DFT results

amorphous HfO₂ with 6.7 OH/nm², reaction O-H* + HfCl4 → O-HfCl3* + HCl at a full inhibitor layer of dichlorodimethylsilane (bound by SiMe2Cl2 + H* → SiC2H6Cl* + HCl; 3.3 per nm²), less one molecule per cell,, supercell area of 1.19 nm² by HSE06-D3(BJ)//r²SCAN+rVV10 (remark: not checked against measurements; one patch of a glass that a learned potential made) => transition-state energy (relative to the separated reactants) -0.15 eV, activation barrier (from the adsorbed state) 1.18 eV, shift of the transition-state energy by the inhibitor (inhibited less uninhibited surface, each at its best site) 1.62 eV, reaction energy (from the separated reactants to the adsorbed products) -0.47 eV, reaction energy (from the separated reactants to the separated products) -0.38 eV
bare TiN(100) slab, reaction RuCpEt(CO)2 → Ru(C5H5)Et(CO)* + CO* (RuCpEt(CO)2 = dicarbonyl(cyclopentadienyl)(ethyl)ruthenium) at a full inhibitor layer of butanethiol (bound by BuSH → C4H9S* + ½ H2; 5.6 per nm²), less one molecule per cell,, 1.78 nm² periodic slab, gas held at 10 Pa by transition-state theory on optB88-vdW//r²SCAN+rVV10 (remark: not checked against measurements; a higher saddle may lie on the way; a spectator ligand has slipped on or left its metal; an unconfirmed saddle; its electronic state is in doubt; the inhibitors move aside, over an unknown barrier; the reference layer relaxed to a lower form; with estimated vibrations) => log10 of the rate constant of the reaction from the adsorbed state in s⁻¹ (250 °C) -15.6